DFT results

Formula & Space group & System & Functional & Remark & Result \\
\hline
D019 Ti3Sn & P63/mmc & Ga substituting for Sn, 1 in 6 & r²SCAN & - & lattice parameter a 5.860 Å; cell length c 4.731 Å; average distance from the impurity site to the 12 nearest atoms 2.870 Å; change in cell volume per atom -1.512 % \\
lithium nickel oxide Li2NiO3 & C2/m & Pt-on-Ni substitution (Pt(Ni)), 1 in 8 & TASK & - & computed largest energy gap near the Fermi level 1.143 eV; computed highest occupied to lowest unoccupied eigenvalue gap 1.143 eV \\
technetium silicide TcSi & P2_13 & Pb-on-Si substitution (Pb(Si)), 1 in 16 & GGA-PBEsol & - & substitution energy 3.75 eV \\
hafnium iridium arsenide Hf4IrAs & P4/mcc & (101) face, 4.2 Å film & r²SCAN & - & density of states N(E) averaged over approximately EF ± 0.2 eV 0.870 states/eV per atom \\
Sc3Pd2 & R-3 & neutral Pd vacancy, 30-atom cell, Sc-rich & r2SCAN+D3(BJ)-ATM+SOC & doubtful: it includes the strain energy of another functional's geometry & E_form 0.57 eV \\
Ta-Pd-Zn compound Ta2Pd9Zn & P4/mmm & neutral Pd-on-Ta antisite defect (Pd(Ta)), 24-atom cell, from the pure elements & GGA-PBEsol & - & E_form 2.00 eV \\
TaRh6Pt5 & Cmmm & neutral Rh vacancy (next to 7 Pt, 4 Rh and 1 Ta), 36-atom cell, from the pure elements & GGA-PBEsol & - & E_form 1.89 eV \\
Mo2Co3Si4 & Imm2 & - & r²SCAN & - & density of states N(E) averaged over approximately EF ± 0.4 eV 0.669 states/eV per atom \\